rev-vdW-DF2 gives SiCl4(ads) → SiCl3(ads) + Cl(ads) on the Rh(111) surface (remark: this method missed its lab check; the saddle is mainly another motion than the bond's breaking) an intrinsic activation energy of the surface step, from the adsorbed reactant of 0.29 eV and an apparent activation barrier, referenced to the gas-phase reactant of -0.26 eV. optB88-vdW//rev-vdW-DF2 predicts that the reaction star-C4* → CCC* + C* on Si-terminated C54-TiSi2(111) (star-C4: three bare carbon atoms around a fourth) (remark: the same calculation in rev-vdW-DF2 missed its lab check; the surface itself rearranges) has an intrinsic activation energy of the surface step, from the adsorbed reactant of 0.78 eV. r2SCAN+rVV10//rev-vdW-DF2 predicts that the reaction Ni(CH3CH(CH2)NC(CH3)NCH(CH3)CH3)* → Ni* + CH3CH(CH2)NC(CH3)NCH(CH3)CH3* on Al/Ni-terminated NiAl(110) (remark: the same calculation in rev-vdW-DF2 missed its lab check; the saddle has no imaginary mode on a rigid slab) has an intrinsic activation energy of the surface step, from the adsorbed reactant of 0.56 eV. optB88-vdW//rev-vdW-DF2 gives the reaction Ru(acac)2(CO)2* → Ru(CH3C(O)CC(CH3)O)(acac)(CO)2* + H* on Al-terminated RuAl(100) precovered with 1.9 acac per nm² (1.61 nm² cell, acac: acetylacetonate) (remark: the same calculation in rev-vdW-DF2 missed its lab check on clean surfaces' barriers; the barrier may be too high, as the path starts above the reactants' lowest state) an intrinsic activation energy of the surface step, from the adsorbed reactant of 1.06 eV. r2SCAN+rVV10//rev-vdW-DF2 predicts that the elementary step C2H4* → CH2CH* + H* at the Al/Rh-terminated (110) surface of RhAl (remark: the same calculation in rev-vdW-DF2 missed its lab check) has an intrinsic activation energy of the surface step, from the adsorbed reactant of 0.71 eV and an apparent activation barrier, referenced to the gas-phase reactant of -0.57 eV. RPBE//rev-vdW-DF2 gives the elementary step CH3CH(CH3)NCHCNCH(CH3)CH3* → CH3CH(CH3)NCCHNC(CH3)CH3* + H* at the Co/Si-terminated (100) surface of CoSi an intrinsic activation energy of the surface step, from the adsorbed reactant of 1.05 eV. r2SCAN+rVV10//rev-vdW-DF2 predicts that the formation of C* and O* from CO* on the Mo(110) facet with O preadsorbed at an areal density of 10.7 nm⁻² (supercell area of 1.12 nm²) (remark: the same calculation in rev-vdW-DF2 missed its lab check on clean surfaces' barriers; the layer has a lower arrangement that the search missed; the layer rearranges into a higher form than its reference, and a lower one may exist) has an intrinsic activation energy of the surface step, from the adsorbed reactant of 1.07 eV, an E_a of the reverse step, with the products adsorbed apart as the reference of 2.71 eV and a change in apparent activation energy relative to the clean surface, both measured from the gas phase of 0.57 eV. rev-vdW-DF2 predicts that the dissociation of CNH* into CN* and H* on N-terminated ε-TaN(10-11) (remark: this method missed its lab check; a much lower path may exist) has an intrinsic activation energy of the surface step, from the adsorbed reactant of 1.17 eV. optB88-vdW//rev-vdW-DF2 predicts that the elementary step BBB* + * → B2* + B* on tetragonal MoSi2(112) with Si termination (remark: the same calculation in rev-vdW-DF2 missed its lab check; the saddle has no imaginary mode on a rigid slab; the surface itself rearranges; the barrier may be too low, as DFT didn't follow the whole path) has an intrinsic activation energy of the surface step, from the adsorbed reactant of 1.00 eV. optB88-vdW//rev-vdW-DF2 gives the reaction chain-C6* → 2 CCC* on Al/Ir-terminated IrAl(110) (chain-C6: a chain of bare carbon atoms) (remark: the same calculation in rev-vdW-DF2 missed its lab check) an intrinsic activation energy of the surface step, from the adsorbed reactant of 1.85 eV. rev-vdW-DF2 gives the formation of Mo(NH2)* and O* from MoO(NH2)* on the Mo/N-terminated β-Mo2N(001) slab (remark: this method missed its lab check) an intrinsic activation energy of the surface step, from the adsorbed reactant of 1.82 eV. rev-vdW-DF2 predicts that H transfer from adsorbed SiH3OC(CH3)(CHC(CH3)(O)) to the Si-terminated IrSi(011) surface (lattice constants b < a < c) to give SiH2OC(CH3)(CHC(CH3)(O))* and H* (remark: this method missed its lab check; a lower, chelated state may have been missed; the saddle has no imaginary mode on a rigid slab; it probably has a faster way to split; the saddle is mainly another motion than the bond's breaking) has an intrinsic activation energy of the surface step, from the adsorbed reactant of 0.00 eV. RPBE//rev-vdW-DF2 gives the reaction AlH2(N(CH3)3)* → AlH(N(CH3)3)* + H* on Ir(111) an intrinsic activation energy of the surface step, from the adsorbed reactant of 0.13 eV. RPBE//rev-vdW-DF2 gives the reaction Ru(CH3C(CH)CHC(CH2)CH3)(EtCp)* → Ru(EtCp)* + CH3C(CH)CHC(CH2)CH3* on Ru(0001) (remark: the barrier may be far too high, as the path may not begin at the reactant's lowest pose) an intrinsic activation energy of the surface step, from the adsorbed reactant of 0.33 eV. RPBE//rev-vdW-DF2 gives SiH3(ads) → SiH2(ads) + H(ads) on the W(110) surface an intrinsic activation energy of the surface step, from the adsorbed reactant of 0.04 eV. r2SCAN+rVV10//rev-vdW-DF2 predicts that RuCl(CO)3* → Ru(CO)3* + Cl* on Ru/Si-terminated RuSi(110) with the CsCl structure (remark: the same calculation in rev-vdW-DF2 missed its lab check) has an intrinsic activation energy of the surface step, from the adsorbed reactant of 0.65 eV.